| Compound | Symmetry | System | Theory | Remark | Result |
|---|---|---|---|---|---|
| Sr3TiAl2O9 | P-3m1 | under biaxial strain of -0.5% in the (0001) plane | r2SCAN | - | density of states within about 0.4 eV of the Fermi level 0.543 states/eV per atom; energy relative to the unstrained cell 0.611 meV/atom; mean in-plane stress, positive in tension -1.818 GPa |
| IrCo2AlGa2 | I4mm | - | HSE06 | - | density of states within about 0.4 eV of the Fermi level 0.288 states/eV per atom; spin polarisation near the Fermi level -30.80 %; largest spin moment on one atom 1.340 μB |
| ZrAuAl | P-6m2 | - | WC | doubtful: the cell's symmetry or starting geometry may have kept it from a lower structure | density of states within about 0.4 eV of the Fermi level 0.621 states/eV per atom |
| PtPd4Bi | C2/m | - | BEEF-vdW | - | density of states within about 0.4 eV of the Fermi level 0.792 states/eV per atom |
| Ta4Rh3Au5 | Cm | - | LDA | - | density of states within about 0.4 eV of the Fermi level 0.709 states/eV per atom |
| Mn4CN | Fdd2 | - | LDA | - | density of states within about 0.4 eV of the Fermi level 1.074 states/eV per atom; spin polarisation near the Fermi level 12.14 %; largest spin moment on one atom 1.955 μB |
| Nb6BiSb | Pm-3 | - | SCAN | - | density of states within about 0.4 eV of the Fermi level 0.605 states/eV per atom |
| NiS | Fm-3m | - | PBEsol+SOC | - | density of states within about 0.4 eV of the Fermi level 0.695 states/eV per atom |
| ScMnFe4 | F-43m | - | LDA+SOC | - | density of states within about 0.4 eV of the Fermi level 1.253 states/eV per atom; largest spin moment on one atom 3.310 μB; largest orbital moment on one atom, in size 0.035 μB |
| Pt3TeS2Se3 | Cm | - | r2SCAN+rVV10 | - | density of states within about 0.4 eV of the Fermi level 0.175 states/eV per atom |
| Be2Ru | P63/mmc | - | HSE06 | - | density of states within about 0.4 eV of the Fermi level 0.445 states/eV per atom |
| AlInTe2 | P4/mmm | - | PBEsol+D3(BJ) | - | density of states within about 0.4 eV of the Fermi level 0.376 states/eV per atom; energy of mixing from InTe and AlTe in the Fm-3m structure 39.36 meV/atom |